formula & space group & method & result \\
\hline
Ag$_{2}$Te & P42$_{1}$2 & r2SCAN+rVV10 & interband imaginary permittivity ε″ at 0.5 eV 3.2; interband imaginary permittivity ε″ at 0.75 eV 3.7; interband imaginary permittivity ε″ at 1 eV 3.8; interband imaginary permittivity ε″ at 1.25 eV 4.1; interband imaginary permittivity ε″ at 1.5 eV 5.4; interband imaginary permittivity ε″ at 2 eV 6.0 \\
Ca$_{2}$Pd$_{4}$InGe$_{3}$ & P$\bar{4}$m2 & r2SCAN meta-GGA & Pd 4d orbital occupancy per atom 9.3; band center ε_4d − E$_{F}$ of occupied Pd states -3.54 eV; In 5s orbital occupancy per atom 1.2; band center ε_5s − E$_{F}$ of occupied In states -5.83 eV; In 5p orbital occupancy per atom 2.2; band center ε_5p − E$_{F}$ of occupied In states -3.28 eV \\
Y3Sc2Sb3 & P63/mcm & r2SCAN+rVV10 & calculated E$_{g}$ (with SOC) 0.00 eV \\
Sc3RhZn8 & R3m & r2SCAN meta-GGA & shortest Zn–Zn distance 2.50 Å; nearest-neighbour Sc–Rh distance 2.75 Å; nearest-neighbour Sc–Zn distance 2.88 Å \\
C$_{22}$H$_{30}$N$_{4}$O$_{6}$ & P$\bar{1}$ & r2SCAN+rVV10 & C 2p orbital occupancy per atom 2.7; occupied C 2p band centre relative to the VBM -5.95 eV; H 1s orbital occupancy per atom 0.6; occupied H 1s band centre relative to the VBM -6.49 eV; O 2p orbital occupancy per atom 4.6; occupied O 2p band centre relative to the VBM -5.10 eV \\
PaGe$_{3}$ & Pm$\bar{3}$m & r2SCAN meta-GGA & plasma frequency ω$_{p}$ 6.94 eV; r.m.s. Fermi speed 7.60 ×10⁵ m/s; product of resistivity and mean free path 8.23 ×10⁻¹⁶ Ω m² \\
IrPd$_{2}$Sn$_{4}$ & R$\bar{3}$m & r2SCAN meta-GGA & V$_{zz}$(Pd) -6.88 ×10²¹ V/m²; EFG asymmetry parameter η at the Pd site 0.00; magnitude of C$_{Q}$(Pd) 110 MHz; highest Pd NQR frequency 33.0 MHz \\
MnBr$_{2}$F$_{8}$ & P$\bar{1}$ & r2SCAN+rVV10 & electron DOS effective mass 9.6 m0; effective density of states at the conduction band edge at 300 K 7.4e+20 cm⁻³; energy offset of the next same-spin conduction band 1.28 eV; absolute energy difference between the majority- and minority-spin conduction band edges 0.81 eV; effective mass (holes) 8.1 m0; density of states effective mass of holes 8.2 m0 \\